First-principles data

When an O vacancy holding one H (charge +1) in amorphous 1:3:6 indium-gallium-zinc oxide is calculated with r2SCAN (remark: not checked against measurements; a learned potential made the glass; with the core hole its sign may differ; some sites include a lasting rearrangement of the glass), the scatter (1σ) of the initial-state O 1s binding-energy shift among 24 sites, each averaged over the O within 4 Å of the defect, relative to the same atoms without it is 0.08 eV. We ran r2SCAN on an O vacancy holding one H (charge -1; with two electrons trapped on metals) in amorphous 1:2:1 indium-gallium-zinc oxide (remark: not checked against measurements; a learned potential made the glass; with the core hole its sign may differ; some sites may ionize in a larger cell; some sites aren't minima in HSE06; some sites include a lasting rearrangement of the glass; most sites are probably less stable than at charge +1) and found that its scatter (1σ) of the initial-state O 1s binding-energy shift among 28 sites, each averaged over the O within 4 Å of the defect, relative to the same atoms without it is 0.10 eV. We ran r2SCAN on interstitial H (charge -1; with two electrons trapped on metals) in amorphous 10:1:1 indium-gallium-zinc oxide (remark: not checked against measurements; a learned potential made the glass; with the core hole its sign may differ; most sites may ionize in a larger cell; some sites aren't minima in HSE06; most sites include a lasting rearrangement of the glass; most sites are probably less stable than at charge +1) and found that its site-to-site 1σ variation in the initial-state O 1s CLS for 30 sites, each an average over O within 4 Å of the defect other than hydroxyl O, relative to the same atoms without the defect is 0.08 eV. When an O vacancy holding one H (charge +1) in amorphous 3:2:1 indium-gallium-zinc oxide is calculated with r2SCAN (remark: not checked against measurements; a learned potential made the glass; with the core hole its sign may differ; some sites include a lasting rearrangement of the glass), the scatter (1σ) of the initial-state O 1s binding-energy shift among 25 sites, each averaged over the O within 4 Å of the defect, relative to the same atoms without it is 0.09 eV. When interstitial H (charge +1) in amorphous 1:1:2 indium-gallium-zinc oxide is calculated with r2SCAN (remark: not checked against measurements; a learned potential made the glass; with the core hole its sign may differ; some sites include a lasting rearrangement of the glass), the site-to-site 1σ variation in the initial-state O 1s CLS for 34 sites, each an average over O within 4 Å of the defect other than hydroxyl O, relative to the same atoms without the defect is 0.08 eV. When interstitial H (charge -1; with two electrons trapped on metals) in amorphous In2O3 is calculated with r2SCAN (remark: not checked against measurements; a learned potential made the glass; with the core hole its sign may differ; most sites may ionize in a larger cell; some sites aren't minima in HSE06; most sites include a lasting rearrangement of the glass; most sites are probably less stable than at charge +1), the site-to-site 1σ variation in the initial-state O 1s CLS for 35 sites, each an average over O within 4 Å of the defect other than hydroxyl O, relative to the same atoms without the defect is 0.10 eV. When an O vacancy holding one H (charge +1) in amorphous In-Ga-Zn oxide (In:Ga:Zn = 2:1:3) is calculated with r2SCAN (remark: not checked against measurements; a learned potential made the glass; with the core hole its sign may differ; some sites include a lasting rearrangement of the glass), the scatter (1σ) of the initial-state O 1s binding-energy shift among 21 sites, each averaged over the O within 4 Å of the defect, relative to the same atoms without it is 0.08 eV.